formula	symmetry	theory	DMC correction to the cohesive energy [eV/atom]
Br	Cmce	diffusion Monte Carlo on cohesion (with LDA's fixed nodes, against r²SCAN+rVV10)	-0.13
CsK2P	Fm-3m	diffusion Monte Carlo on cohesion (with LDA's fixed nodes, against r²SCAN+rVV10)	-0.10
ZrS3	P2_1/m	diffusion Monte Carlo on cohesion (with LDA's fixed nodes, against r²SCAN+rVV10)	-0.06
Rb2LiScCl6	Fm-3m	diffusion Monte Carlo on cohesion (with LDA's fixed nodes, against r²SCAN)	-0.01
B6As	R-3m	diffusion Monte Carlo on cohesion (with LDA's fixed nodes, against r²SCAN)	-0.11
BaBe2N2	I4/mcm	diffusion Monte Carlo on cohesion (with LDA's fixed nodes, against r²SCAN)	-0.20
ClF5	Pnma	diffusion Monte Carlo on cohesion (with LDA's fixed nodes, against r²SCAN)	-0.27
Li6Zr2O7	C2/c	diffusion Monte Carlo on cohesion (with LDA's fixed nodes, against r²SCAN)	0.05